clean (0001) facet of Ru, reaction [C4H9S]* + Hf(NO3)4 → NO3* + [C4H9S]Hf(NO3)3 at a full inhibitor layer of butanethiol (bound by BuSH → C4H9S* + ½ H2; 5.7 per nm²), 1.57 nm² of surface per supercell by rev-vdW-DF2//r2SCAN+rVV10 (remark: not checked against measurements; from a constrained structure, not a true saddle) -> transition-state energy (relative to the separated reactants) 3.75 eV